Calculated properties

Calculations on the strontium manganese phosphide SrMn2P2 in I4/mmm, #139 with r2SCANh yield a largest atomic magnetic moment of 3.94 μ_B and a μ0M of 0.00 T.
Calculations on spinel nickel germanate with r2SCAN+U with independent particles and r2SCAN+U's gap, at 589 nm yield a birefringence Δn at 589 nm for a photon energy below the direct gap of 0.009 and a refractive index n at 589 nm (below the direct band gap) of 2.14.